According to r2SCAN, Ti substituting for Co at the coincidence interface of Si-terminated CoSi2(111) with Ta-terminated WC-type TaN(0001) (one solute atom per 0.86 nm², matched at 7:12 surface cells, rotated by 10.9°, TaN strained by -2.2% and -2.2%) (remark: not checked against measurements; an idealized interface, with no sites tried inside the TaN; the conductor would break within itself first) has a free-surface segregation energy from its most stable form, off the lattice sites beside an empty Co site, in bulk CoSi2 (negative if bound) (solute on the TaN fracture surface) of 0.25 eV.